Task: estimate the MACE-MPA-0+D3(BJ) (machine-learned potential) result for Ir1 Lu6 O12 (space group R$\bar{3}$).
Answer: Voigt–Reuss–Hill shear modulus 66.86 GPa, VRH-averaged elastic modulus E 175.8 GPa, C$_{11}$ 236.8 GPa, C$_{12}$ 126.6 GPa, C$_{13}$ 105.5 GPa and C$_{33}$ 275.1 GPa

Task: estimate the MACE-MPA-0 (machine-learned potential) result for Fe4 Nb1 Pt5 (space group P4/mmm).
Answer: Voigt–Reuss–Hill shear modulus 88.74 GPa, VRH-averaged elastic modulus E 234.3 GPa, C$_{11}$ 384.3 GPa, C$_{12}$ 134.9 GPa, C$_{13}$ 178.7 GPa and C$_{33}$ 236.8 GPa

Q: What does SevenNet-l3i5 (machine-learned potential) give for ZrCoPt2 (space group I4/mmm)?
A: The Voigt–Reuss–Hill shear modulus is 63.58 GPa, the VRH-averaged elastic modulus E is 172.4 GPa, the C$_{11}$ is 244.7 GPa, the C$_{12}$ is 165.1 GPa, the C$_{13}$ is 172.3 GPa and the C$_{33}$ is 297.4 GPa.

Q: What does PET-OMAD-S (machine-learned potential) give for Ag1 Au4 Ga2 La1 (space group R$\bar{3}$m)?
A: The Voigt–Reuss–Hill shear modulus is 15.90 GPa, the VRH-averaged elastic modulus E is 45.19 GPa, the C$_{11}$ is 142.4 GPa, the C$_{12}$ is 95.08 GPa, the C$_{13}$ is 76.29 GPa and the C$_{33}$ is 103.5 GPa.

Q: What does LDA give for Pb3 S1 Se2 (space group Cmcm)?
A: The Voigt–Reuss–Hill shear modulus is 25.18 GPa, the VRH-averaged elastic modulus E is 65.93 GPa, the highest zone-center phonon frequency of the computed cell is 192.3 cm-1, the VRH Poisson's ratio is 0.309, the longitudinal sound speed in the polycrystalline material is 3.346 km/s and the transverse sound velocity v$_t$ of the polycrystalline aggregate is 1.758 km/s.

Task: estimate the PET-OMat-S (machine-learned potential) result for Ge2 Ti2 W1 (space group P4/mbm).
Answer: Voigt–Reuss–Hill shear modulus 92.26 GPa, VRH-averaged elastic modulus E 233.2 GPa, C$_{11}$ 288.9 GPa, C$_{12}$ 162.4 GPa, C$_{13}$ 94.73 GPa and C$_{33}$ 229.8 GPa

Task: estimate the PET-OMat-S (machine-learned potential) result for I3 In2 Na1 (space group Immm).
Answer: Voigt–Reuss–Hill shear modulus 5.96 GPa, VRH-averaged elastic modulus E 15.62 GPa, VRH Poisson's ratio 0.310, longitudinal sound speed in the polycrystalline material 2.249 km/s, transverse sound velocity v$_t$ of the polycrystalline aggregate 1.179 km/s and elastic-constant Debye temperature T$_D$ 114.0 K

Q: What does EAM (force field) give for Cu1 Ta2 W1 (space group P4/mmm) (remark: doubtful: it relaxed to a cell whose proportions differ from the given one's by over 8%)?
A: The Voigt–Reuss–Hill shear modulus is 71.93 GPa, the VRH-averaged elastic modulus E is 188.3 GPa, the C$_{11}$ is 230.7 GPa, the C$_{12}$ is 135.9 GPa, the C$_{13}$ is 133.2 GPa and the C$_{33}$ is 216.3 GPa.

Q: What does PBEsol give for Ca1 F4 Mg1 (space group I4$_1$md)?
A: The Voigt–Reuss–Hill shear modulus is 26.49 GPa, the VRH-averaged elastic modulus E is 71.45 GPa, the ΔH$_{mix}$ relative to MgF$_2$ (P42/mnm) and CaF$_2$ (P42/mnm) is 31.29 meV atom⁻¹, the VRH Poisson's ratio is 0.349, the longitudinal sound speed in the polycrystalline material is 6.242 km/s and the transverse sound velocity v$_t$ of the polycrystalline aggregate is 3.008 km/s.

Q: What does PET-OMat-S (machine-learned potential) give for Cu1 Ni1 Ti4 (space group P4/mmm)?
A: The Voigt–Reuss–Hill shear modulus is 53.08 GPa, the VRH-averaged elastic modulus E is 139.8 GPa, the C$_{11}$ is 199.6 GPa, the C$_{12}$ is 74.77 GPa, the C$_{13}$ is 112.3 GPa and the C$_{33}$ is 150.1 GPa.

Task: estimate the r2SCAN result for Al3B2P5 (space group Imm2).
Answer: Voigt–Reuss–Hill shear modulus 74.03 GPa, VRH-averaged elastic modulus E 180.8 GPa, VRH Poisson's ratio 0.221, Vickers hardness H$_V$ from an empirical formula 11.18 GPa, longitudinal sound speed in the polycrystalline material 8.972 km/s and transverse sound velocity v$_t$ of the polycrystalline aggregate 5.368 km/s

Task: estimate the PBEsol result for Mg1 Se1 (space group I$\bar{4}$3m).
Answer: Voigt–Reuss–Hill shear modulus 7.28 GPa, VRH-averaged elastic modulus E 20.41 GPa, C$_{11}$ 37.25 GPa, C$_{12}$ 33.30 GPa, C$_{44}$ 16.00 GPa and VRH Poisson's ratio 0.402

Q: What does MACE-MPA-0 (machine-learned potential) give for FeNi2 (space group I41/amd)?
A: The Voigt–Reuss–Hill shear modulus is 93.09 GPa, the VRH-averaged elastic modulus E is 240.8 GPa, the C$_{11}$ is 278.3 GPa, the C$_{12}$ is 157.9 GPa, the C$_{13}$ is 151.6 GPa and the C$_{33}$ is 268.4 GPa.

Task: estimate the SevenNet-0 (machine-learned potential) result for BaIrPtO6 (space group P312).
Answer: Voigt–Reuss–Hill shear modulus 22.89 GPa, VRH-averaged elastic modulus E 63.06 GPa, C$_{11}$ 133.0 GPa, C$_{12}$ 93.87 GPa, C$_{13}$ 62.80 GPa and C$_{33}$ 95.20 GPa

Task: estimate the SevenNet-0 (machine-learned potential) result for B1 Ga2 N2 P1 (space group Imm2).
Answer: Voigt–Reuss–Hill shear modulus 34.30 GPa, VRH-averaged elastic modulus E 93.07 GPa, VRH Poisson's ratio 0.357, longitudinal sound speed in the polycrystalline material 5.600 km/s, transverse sound velocity v$_t$ of the polycrystalline aggregate 2.644 km/s and elastic-constant Debye temperature T$_D$ 389.1 K

Q: What does MACE-MPA-0 (machine-learned potential) give for BaRhTeO6 (space group P312)?
A: The Voigt–Reuss–Hill shear modulus is 35.95 GPa, the VRH-averaged elastic modulus E is 94.65 GPa, the C$_{11}$ is 172.9 GPa, the C$_{12}$ is 82.57 GPa, the C$_{13}$ is 45.88 GPa and the C$_{33}$ is 111.6 GPa.

Q: What does MACE-MPA-0 (machine-learned potential) give for Co1 Fe7 (space group I4/mmm)?
A: The Voigt–Reuss–Hill shear modulus is 102.4 GPa, the VRH-averaged elastic modulus E is 264.9 GPa, the C$_{11}$ is 369.1 GPa, the C$_{12}$ is 103.2 GPa, the C$_{13}$ is 167.1 GPa and the C$_{33}$ is 303.9 GPa.

Task: estimate the r2SCAN+D3(BJ) result for ordered Hf$_{0.25}$Zr$_{0.75}$Se$_2$ (space group R$\bar{3}$m).
Answer: Voigt–Reuss–Hill shear modulus 17.45 GPa, VRH-averaged elastic modulus E 44.60 GPa, C$_{11}$ 117.8 GPa, C$_{12}$ 24.48 GPa, C$_{13}$ 9.24 GPa and C$_{33}$ 34.79 GPa

Q: What does SevenNet-l3i5 (machine-learned potential) give for O6 Pr1 Sb1 Sr2 (space group P2$_1$/c)?
A: The Voigt–Reuss–Hill shear modulus is 58.45 GPa, the VRH-averaged elastic modulus E is 151.0 GPa and the VRH Poisson's ratio is 0.292.

Task: estimate the SevenNet-l3i5 (machine-learned potential) result for Ba2 Ca1 Ge6 Ni3 Sn3 (space group Fmm2).
Answer: Voigt–Reuss–Hill shear modulus 19.12 GPa, VRH-averaged elastic modulus E 52.09 GPa, highest zone-center phonon frequency of the computed cell 210.7 cm-1, ΔH$_{mix}$ relative to BaNiSnGe$_2$ (I4mm) and CaNiSnGe$_2$ (I4mm) 2.195 meV atom⁻¹, VRH Poisson's ratio 0.362 and longitudinal sound speed in the polycrystalline material 3.700 km/s

Q: What does SevenNet-0 (machine-learned potential) give for Cu1 Ge4 La2 Ni1 Ru2 (space group C222)?
A: The Voigt–Reuss–Hill shear modulus is 25.75 GPa, the VRH-averaged elastic modulus E is 71.47 GPa, the highest zone-center phonon frequency of the computed cell is 221.5 cm-1, the ΔH$_{mix}$ relative to LaNiRuGe$_2$ (I$\bar{4}$m2) and LaCuRuGe$_2$ (I$\bar{4}$m2) is -4.403 meV atom⁻¹, the VRH Poisson's ratio is 0.388 and the longitudinal sound speed in the polycrystalline material is 4.202 km/s.

Q: What does PBEsol give for Cd1 Ga1 Sb1 Se1 (space group R3m)?
A: The Voigt–Reuss–Hill shear modulus is 23.45 GPa, the VRH-averaged elastic modulus E is 61.04 GPa, the C$_{11}$ is 87.37 GPa, the C$_{12}$ is 34.13 GPa, the C$_{13}$ is 30.16 GPa and the C$_{33}$ is 98.29 GPa.

Q: What does EAM (force field) give for Ag2 Au1 Pt1 (space group Pmm2)?
A: The Voigt–Reuss–Hill shear modulus is 36.48 GPa, the VRH-averaged elastic modulus E is 100.2 GPa, the VRH Poisson's ratio is 0.373, the longitudinal sound speed in the polycrystalline material is 3.404 km/s, the transverse sound velocity v$_t$ of the polycrystalline aggregate is 1.530 km/s and the elastic-constant Debye temperature T$_D$ is 203.1 K.

Task: estimate the PET-OMat-S (machine-learned potential) result for Ni5 Pt6 Si1 (space group Cmmm).
Answer: Voigt–Reuss–Hill shear modulus 70.55 GPa, VRH-averaged elastic modulus E 190.8 GPa, VRH Poisson's ratio 0.352, longitudinal sound speed in the polycrystalline material 4.474 km/s, transverse sound velocity v$_t$ of the polycrystalline aggregate 2.136 km/s and elastic-constant Debye temperature T$_D$ 301.5 K